According to PET-OMat-S (machine-learned potential), WRuCoAl₉ (R3) has a lowest ω_opt(Γ) (< 0 if imaginary) of 90.49 cm-1.
According to HSE, KOsAlH₆ (P312) (remark: doubtful) has a hole effective mass (harmonic mean over directions) of 5.950 m₀.
At the r²SCAN level, Cr₂NiCu (P4/mmm) shows a ΔEf of 0.2 eV per atom.
According to r2SCAN+rVV10, GeGa₄Se₇ (P-3m1) has a ΔEf of -0.5 eV per atom.